Calculated properties

[DFT-r2SCAN] an extra N atom in amorphous Ta4N5, mean over cells, without zero-point energy (remark: not checked against measurements; an unconverged hop may be higher; exchange with the host's own atoms wasn't searched, and may be easier; for H in metallic glasses such barriers are mostly above the measured ones; a learned potential made the glass): activation energy of permeation (per atom, from N2 gas) = 1.99 eV
[RPBE on rescaled r²SCAN geometries] one additional C atom incorporated in an amorphous Ta36Si14N50 matrix, not ZPE-corrected, mean across cells (remark: not checked against measurements; for H in metallic glasses such barriers are mostly above the measured ones; a learned potential made the glass): activation energy of permeation (per atom, from diamond) = 2.82 eV
[PBEsol on rescaled r²SCAN geometries] one additional H atom incorporated in an amorphous Mo2C matrix, not ZPE-corrected, mean across cells (remark: not checked against measurements; for H in metallic glasses such barriers are mostly above the measured ones; a learned potential made the glass): activation energy of permeation (per atom, from H2 gas) = 0.45 eV, activation energy of diffusion = 0.75 eV
[RPBE on rescaled r²SCAN geometries] one additional F atom incorporated in an amorphous TiN matrix, not ZPE-corrected, mean across cells (remark: not checked against measurements; a cell of the glass isn't fully settled; for H in metallic glasses such barriers are mostly above the measured ones; a learned potential made the glass): activation energy of permeation (per atom, from F2 gas) = -1.02 eV
[PBEsol on rescaled r²SCAN geometries] one additional H atom incorporated in an amorphous Cu50Zr50 matrix, single cell, highest saddle point on the lowest-barrier percolation path, Zr neighbors at 1.95, 1.97 and 2.00 Å, no ZPE correction (remark: the same calculation in r2SCAN missed its lab check on diffusion barriers; for H in metallic glasses such barriers are mostly above the measured ones; a learned potential made the glass): activation energy of permeation (per atom, from H2 gas) = -0.53 eV, activation energy of diffusion = 0.45 eV
[RPBE on rescaled r²SCAN geometries] one additional H atom incorporated in an amorphous Ti42Si8N50 matrix, in one cell, at the highest saddle of the easiest endless path, with nearby atoms N 1.51, Ti 1.88, Si 1.94 Å away, without zero-point energy (remark: not checked against measurements; for H in metallic glasses such barriers are mostly above the measured ones; a learned potential made the glass): activation energy of permeation (per atom, from H2 gas) = 0.98 eV
[PBEsol on rescaled r²SCAN geometries] one additional H atom incorporated in an amorphous Ti37Al27C36 matrix, not ZPE-corrected, mean across cells (remark: not checked against measurements; for H in metallic glasses such barriers are mostly above the measured ones; a learned potential made the glass): activation energy of permeation (per atom, from H2 gas) = 0.39 eV, activation energy of diffusion = 0.94 eV
[PBEsol on rescaled r²SCAN geometries] one additional O atom incorporated in an amorphous Ta2N matrix, single cell, highest saddle point on the lowest-barrier percolation path, Ta neighbors at 1.95, 2.00 and 2.00 Å, no ZPE correction (remark: not checked against measurements; for H in metallic glasses such barriers are mostly above the measured ones; a learned potential made the glass): activation energy of permeation (per atom, from triplet O2 gas) = -2.19 eV